We ran RPBE on rescaled r2SCAN geometries on an isolated [110] nanowire with a diameter of 0.56 nm, made of OsSi [Pm-3m] (8 atoms per unit cell, composition Os$_4$Si$_4$) and found that its maximum atomic magnetic moment is 0.52 Bohr magnetons, its lowest signed atom-resolved magnetic moment (positive along the largest moment) is 0.00 Bohr magnetons and its Σμ_i over all atoms in the 8-atom cell is 1.94 Bohr magnetons.

When an isolated [110] nanowire with a diameter of 0.78 nm, made of TaN [Fm-3m] (14 atoms per unit cell, composition Ta$_7$N$_7$) is calculated with RPBE on rescaled r2SCAN geometries, the maximum atomic magnetic moment is 0.38 Bohr magnetons, the lowest signed atom-resolved magnetic moment (positive along the largest moment) is -0.01 Bohr magnetons and the Σμ_i over all atoms in the 14-atom cell is 0.65 Bohr magnetons.

We ran RPBE on rescaled r2SCAN geometries on a freestanding 1.05 nm thick membrane with (0001) surface orientation, made of VSi$_2$ [P6$_2$22] (5-layer slab) and found that its maximum atomic magnetic moment is 1.22 Bohr magnetons, its lowest signed atom-resolved magnetic moment (positive along the largest moment) is -0.01 Bohr magnetons and its Σμ_i over all atoms in the 15-atom cell is 2.83 Bohr magnetons.

When a freestanding 0.7 nm thick membrane with (0001) surface orientation, made of Ti [P6$_3$/mmc] (3-layer slab) is calculated with RPBE on rescaled r2SCAN geometries (remark: functionals differ widely on its moments), the maximum atomic magnetic moment is 0.66 Bohr magnetons, the lowest signed atom-resolved magnetic moment (positive along the largest moment) is -0.13 Bohr magnetons and the Σμ_i over all atoms in the 3-atom cell is 1.19 Bohr magnetons.

When (100) cleavage through a layer of substitutional Mn on Mo sites in Mo [Im-3m] (1 Mn per 4 primitive in-plane unit cells (planar density 2.52 × 10¹⁴ cm⁻²), electrically neutral cell, fracture plane between layers initially 1.58 Å apart) is calculated with r²SCAN (remark: r2SCAN probably overstates the clean faces' magnetism), the maximum local magnetic moment at a rigid opening of 0.25 Å is 3.52 Bohr magnetons, the maximum local magnetic moment at a rigid opening of 0.45 Å is 3.63 Bohr magnetons, the maximum local magnetic moment at a rigid opening of 0.65 Å is 3.71 Bohr magnetons, the maximum local magnetic moment at a rigid opening of 0.9 Å is 3.77 Bohr magnetons, the maximum local magnetic moment at a rigid opening of 1.4 Å is 3.87 Bohr magnetons and the maximum local magnetic moment at a rigid opening of 2.2 Å is 3.93 Bohr magnetons.

We ran r²SCAN on a free-standing 0.81 nm diameter [111] nanowire of OsAl [Pm-3m] (20 atoms per repeat, as Al10Os10) (remark: partly reconstructed from the ideal cut; magnetic here, unlike the bulk, perhaps spuriously; functionals differ widely on its moments; another spin state competes; another spin state is nearly tied, and may conduct very differently) and found that its maximum atomic magnetic moment is 0.72 Bohr magnetons, its lowest signed atom-resolved magnetic moment (positive along the largest moment) is -0.20 Bohr magnetons and its Σμ_i over all atoms in the 20-atom cell is 0.68 Bohr magnetons.